Simulation summary

Task: estimate the r2SCAN result for monoclinic Mo2BaNa2O8 (C2/c).
Answer: formation energy from the elements -2.44 eV per atom

Task: estimate the r²SCAN+rVV10 result for Ta2W3Ge2Si8 (P4/nmm).
Answer: formation energy from the elements -0.31 eV per atom

Task: estimate the r²SCAN+rVV10 result for monoclinic CdHgAs4 (Pc).
Answer: formation energy from the elements -0.03 eV per atom

Q: What does r2SCAN give for Ho5CuBi3 (P63/mcm)?
A: The formation energy from the elements is -0.74 eV per atom.

Task: estimate the r²SCAN+rVV10 result for Hg2Se5 (C2).
Answer: formation energy from the elements -0.10 eV per atom

Q: What does optB86b-vdW give for monoclinic GaZnBa4N4 (C2/m)?
A: The formation energy from the elements is -0.62 eV per atom.

Q: What does r2SCAN give for Ca2PtO4 (Pbam)?
A: The formation energy from the elements is -2.21 eV per atom.

Q: What does HSE06 give for monoclinic Nb2Ti3Cu2O12 (P21/c)?
A: The formation energy from the elements is -2.58 eV per atom.